| formula | symmetry | method | calculated electronic band gap [eV] | measured |
|---|---|---|---|---|
| brownmillerite-type Al2Ca2O5 | - | HSE06 hybrid DFT | 5.34 | - |
| Ba2NpMoO6 | I4/m | HSE06 hybrid DFT | 0.84 | - |
| tetragonal Cd2MgSe4Zn | I-4, No. 82 | HSE06 hybrid DFT | 2.18 | - |
| orthorhombic LuO4V | Cmcm, No. 63 | HSE06 hybrid DFT | 4.99 | LuO4V (I41/amd): band gap 3.8 eV (single crystal) |
| monoclinic Al2Te3 | Cc, No. 9 | HSE06 hybrid DFT | 2.17 | Al2Te3 (phase not stated): band gap 2.5 eV |
| monoclinic B2Cu2SSe3 | C2, No. 5 | r2SCAN meta-GGA | 1.66 | - |
| T2-B2SiV5 | - | r2SCAN meta-GGA | 0.00 | - |
| monoclinic As3Ge2Mg2P | C2, No. 5 | HSE06 with spin-orbit coupling | 1.73 | - |